compound & symmetry & system & method & remark & result \\
\hline
cubic Y$_{2}$O$_{3}$ & Ia-3 & point defect Zn$_{Y}$, charge +2, spin 3/2, on the Y site with 6 O at a mean 2.28 Å, about C3 symmetry, nucleus: Y with 6 O at 2.22 to 2.33 Å, 2.3 Å from the atom with the most spin, mean of 3 alike & HSE06 hybrid DFT & a lower, rearranged state exists; the ground state is unsure & local spin population from Voronoi analysis -0.007 electrons; atomic s spin population ρ$_{s}$ (PAW sphere) -0.002 electrons; p-projected spin magnetization within the atom's PAW sphere -0.004 electrons; N$_{d}$↑ − N$_{d}$↓ in the atom's PAW sphere -0.009 electrons; f-projected spin magnetization within the atom's PAW sphere 0.002 electrons \\
monoclinic HfO2 & P21/c & C on O's site next to La on Hf's site, charge 0, spin 1/2, on the O site with 4 Hf at a mean 2.20 Å, about C1 symmetry, nucleus: Hf with 6 O at 2.02 to 2.21 Å and 1 C at 2.49 Å, 2.49 Å from the atom with the most spin & HSE06 hybrid DFT & - & local spin population from Voronoi analysis 0.059 electrons; atomic s spin population ρ$_{s}$ (PAW sphere) 0.002 electrons; p-projected spin magnetization within the atom's PAW sphere 0.007 electrons; N$_{d}$↑ − N$_{d}$↓ in the atom's PAW sphere 0.032 electrons \\
zinc-blende GaAs & F-43m & interstitial Fe, charge +2, spin 2, about C3v symmetry, nucleus: As with 4 Ga at 2.51 to 2.52 Å and 1 Fe at 2.61 Å, 2.61 Å from the atom with the most spin & DD-PBE0 on HSE06 geometries & - & local spin population from Voronoi analysis 0.072 electrons \\
A-type La$_{2}$O$_{3}$ & - & Y$_{La}$-Ge$_{La}$ complex, charge 0, spin 1/2, about Cs symmetry, nucleus: La with 7 O at 2.37 to 2.83 Å, 3.87 Å from the atom with the most spin, mean of 2 alike & r²SCAN on HSE06 geometries & this charge is never the stable one & local spin population from Voronoi analysis 0.005 electrons \\
α-Al$_{2}$O$_{3}$ & R-3c & point defect Ta$_{Al}$, charge 0, spin 1, about C3 symmetry, nucleus: Ta with 6 O at 2.04 to 2.12 Å, part of the defect and with the most spin & r²SCAN on HSE06 geometries & - & local spin population from Voronoi analysis 1.401 electrons \\
α-GaN & - & Mn$_{Ga}$-Mg$_{Ga}$ complex, charge 0, spin 3/2, about Cs symmetry, nucleus: Mn with 4 N at 1.81 to 1.94 Å, part of the defect and with the most spin & r²SCAN on HSE06 geometries & - & local spin population from Voronoi analysis 2.883 electrons \\
monoclinic ZrO2 & P21/c & Mo on Zr's site, charge +1, spin 1/2, about C1 symmetry, nucleus: Mo with 7 O at 1.88 to 2.31 Å, part of the defect and with the most spin & HSE06 hybrid DFT & - & local spin population from Voronoi analysis 0.824 electrons; atomic s spin population ρ$_{s}$ (PAW sphere) 0.004 electrons; p-projected spin magnetization within the atom's PAW sphere 0.001 electrons; N$_{d}$↑ − N$_{d}$↓ in the atom's PAW sphere 0.765 electrons; f-projected spin magnetization within the atom's PAW sphere 0.001 electrons \\
α-quartz SiO$_{2}$ & P3$_{2}$21 & Li$_{i}$-Mg$_{Si}$ complex, charge 0, spin 1/2, about C1 symmetry, nucleus: Si with 4 O at 1.59 to 1.67 Å, 1.67 Å from the atom with the most spin & r²SCAN on HSE06 geometries & - & local spin population from Voronoi analysis -0.012 electrons \\
rutile SnO$_{2}$ & - & point defect Co$_{Sn}$, charge +1, spin 1, about C2v symmetry, nucleus: Sn with 6 O at 2.03 to 2.28 Å, 3.92 Å from the atom with the most spin, mean of 2 alike & r²SCAN on HSE06 geometries & the ground state is unsure & local spin population from Voronoi analysis -0.006 electrons \\
4H-SiC & - & point defect Au$_{Si}$, 4H polytype, charge 0, spin 3/2, on the hexagonal site of Si, about C3v symmetry, nucleus: Si with 4 C at 1.86 to 1.88 Å, 3.11 Å from the atom with the most spin, mean of 3 alike & PBEsol on HSE06 geometries & - & local spin population from Voronoi analysis 0.022 electrons \\
cubic diamond (C) & - & C$_{i}$-Si$_{C}$ complex, charge +1, spin 1/2, about Cs symmetry, nucleus: C with 3 C at 1.30 to 1.40 Å, part of the defect, 1.3 Å from the atom with the most spin & r²SCAN on HSE06 geometries & - & local spin population from Voronoi analysis 0.002 electrons \\
rutile TiO$_{2}$ & P4$_{2}$/mnm & point defect Ni$_{Ti}$, charge +1, spin 1/2, about C1 symmetry, nucleus: Ti with 6 O at 1.82 to 2.24 Å, 2.24 Å from the atom with the most spin & DD-PBE0 on HSE06 geometries & this charge is never the stable one; the ground state is unsure & local spin population from Voronoi analysis -0.015 electrons \\
beta-Si$_{3}$N$_{4}$ & - & point defect Tc$_{Si}$, charge 0, spin 1/2, about Cs symmetry, nucleus: Si with 4 N at 1.71 to 1.75 Å, 3.27 Å from the atom with the most spin, mean of 2 alike & PBEsol on HSE06 geometries & - & local spin population from Voronoi analysis 0.007 electrons \\
antiferrodistortive TiSrO$_{3}$ & - & point defect Pt$_{Ti}$, charge +1, spin 1/2, about C1 symmetry, nucleus: Pt with 6 O at 1.93 to 1.99 Å, part of the defect and with the most spin & r²SCAN on HSE06 geometries & some of the distortion may be the host's own & local spin population from Voronoi analysis 0.400 electrons \\
cubic GaP & - & point defect Ga$_{P}$, charge +1, spin 3/2, about Td symmetry, nucleus: P with 4 Ga at 2.34 to 2.37 Å, 3.88 Å from the atom with the most spin, mean of 12 alike & r²SCAN on HSE06 geometries & the ground state is unsure & local spin population from Voronoi analysis 0.061 electrons \\
hafnon (HfSiO$_{4}$) & - & point defect Co$_{Hf}$, charge -3, spin 1, about C2v symmetry, nucleus: Co with 6 O at 2.15 to 2.28 Å, part of the defect and with the most spin & DD-PBE0 on HSE06 geometries & - & local spin population from Voronoi analysis 1.954 electrons \\
monoclinic ZnGaInO$_{4}$ & P2/m & point defect W$_{Ga}$, Ga and Zn ordered in rows, charge +1, spin 1, about Cs symmetry, nucleus: Ga with 5 O at 1.86 to 2.17 Å, 3.36 Å from the atom with the most spin, mean of 2 alike & r²SCAN on HSE06 geometries & - & local spin population from Voronoi analysis 0.004 electrons \\
w-AlN & - & V$_{N}$-Mg$_{Al}$ complex, charge -1, spin 1/2, about Cs symmetry, nucleus: Al with 4 N at 1.88 to 1.89 Å, 3.04 Å from the atom with the most spin & HSE06 hybrid DFT & - & local spin population from Voronoi analysis 0.009 electrons; atomic s spin population ρ$_{s}$ (PAW sphere) 0.002 electrons; p-projected spin magnetization within the atom's PAW sphere 0.003 electrons; N$_{d}$↑ − N$_{d}$↓ in the atom's PAW sphere 0.001 electrons \\
beta-Ga$_{2}$O$_{3}$ & - & Zn$_{Ga}$-Cl$_{O}$ complex, charge +1, spin 1/2, on the Ga site with 4 O at a mean 1.84 Å and the O site with 3 Ga at a mean 1.91 Å, about C1 symmetry, nucleus: Ga with 4 O at 1.81 to 1.89 Å, 3.26 Å from the atom with the most spin & HSE06 hybrid DFT & - & local spin population from Voronoi analysis -0.003 electrons; atomic s spin population ρ$_{s}$ (PAW sphere) -0.002 electrons; p-projected spin magnetization within the atom's PAW sphere -0.003 electrons; N$_{d}$↑ − N$_{d}$↓ in the atom's PAW sphere 0.002 electrons \\
sinoite (Si$_{2}$N$_{2}$O) & - & F$_{O}$-B$_{Si}$ complex, charge -1, spin 1/2, about C1 symmetry, nucleus: Si with 1 O at 1.63 Å and 3 N at 1.69 to 1.75 Å, 3.26 Å from the atom with the most spin & r²SCAN on HSE06 geometries & this charge is never the stable one & local spin population from Voronoi analysis 0.023 electrons \\
zinc-blende Si$_{0.5}$Ge$_{0.5}$ & - & point defect Zn$_{i}$, an ordered alloy, charge +1, spin 1/2, about Td symmetry, nucleus: Si with 4 Ge at 2.40 Å, 9.91 Å from the atom with the most spin, mean of 12 alike & r²SCAN on HSE06 geometries & - & local spin population from Voronoi analysis 0.006 electrons \\
diamond cubic Si & Fd-3m & Li$_{i}$-Pt$_{Si}$ complex, charge -1, spin 1, about Cs symmetry, nucleus: Si with 4 Si at 2.35 to 2.37 Å, 3.7 Å from the atom with the most spin, mean of 2 alike & PBEsol on HSE06 geometries & the ground state is unsure; sensitive to the k-mesh & local spin population from Voronoi analysis 0.034 electrons \\
ordered Hf$_{0.5}$Zr$_{0.5}$O$_{2}$ & Pc & Sc$_{Hf}$-Ga$_{Hf}$ complex, polar orthorhombic phase, Hf and Zr in alternate (001) planes, charge -1, spin 1/2, about C1 symmetry, nucleus: Hf with 7 O at 2.03 to 2.26 Å, 3.75 Å from the atom with the most spin & HSE06 hybrid DFT & this charge is never the stable one & local spin population from Voronoi analysis -0.001 electrons; N$_{d}$↑ − N$_{d}$↓ in the atom's PAW sphere -0.001 electrons \\
diamond-cubic Ge & - & H$_{i}$-V$_{Ge}$ complex, at the measured lattice, charge 0, spin 1/2, about Cs symmetry, nucleus: Ge with 3 Ge at 2.46 to 2.48 Å and 1 H at 2.75 Å, with the most spin & r²SCAN on HSE06 geometries & probably depends on the cell's size; sensitive to the k-mesh & local spin population from Voronoi analysis 0.282 electrons \\